First-principles data

Formula; Symmetry; Case; Method; Remark; Result
Nb2MoNi; P4/mmm; (110)-oriented surface, 4.5 Å film; vdW-DF-C09; -; WF 4.05 eV
Zr2Ti3Si4; P21/c; -; GGA-PBEsol; -; bulk modulus B_0 155 GPa
spinel MgIn2Se4; -; neutral indium on the magnesium site, 28-atom cell; HSE; -; "computed widest gap in the density of states around E_F 1.185 eV; computed ε(lowest unoccupied) − ε(highest occupied) 0.000 eV"
TaNb2Mo3; Cmm2; (010)-oriented surface, 11.4 Å film; r2SCAN+SOC; -; near-Fermi-level density of states (DOS, window half-width ≈ 0.2 eV) 0.842 states/eV per atom
SiC2N4; Pn-3m; gold dopant on a silicon site, 1 in 8; rev-vdW-DF2; doubtful: it includes the strain energy of another functional's geometry; ΔE_sub 10.04 eV
Tl2PdFBr3; Amm2; S substituting for Br (site 1 of 2), 1 in 12; SevenNet-l3i5 (machine-learned potential); doubtful: it includes the strain energy of another functional's geometry; ΔE_sub 1.19 eV
Mg4Ag2Cu; R-3m; -; GGA-PBEsol; -; near-Fermi-level density of states (DOS, window half-width ≈ 0.4 eV) 0.330 states/eV per atom
KMnCl3; P4/mbm; (100)-oriented surface, 10.3 Å film; HSE; not the ground state; surface energy per unit area 0.17 J/m2